non-crystalline As₂Se₃, one triplet O2 molecule, static geometry at the minimum-energy site of one simulation cell, centre 2.79 Å from the closest atom of the guest-free glass, closest contact O···As = 2.81 Å
functional: r²SCAN+rVV10
remark: a learned potential made the glass; the search can miss sites where the gas takes an electron or reacts
highest harmonic frequency of the guest (host atoms fixed): 1470 cm^-1
2nd largest harmonic wavenumber of the guest species with the host immobilized: 170 cm^-1
3rd highest guest harmonic frequency in the frozen-host approximation: 120 cm^-1
ω_harm of the guest (4th highest mode, fixed host): 80 cm^-1
ω_harm of the guest (5th highest mode, fixed host): 70 cm^-1
ω_harm of the guest (6th highest mode, fixed host): 40 cm^-1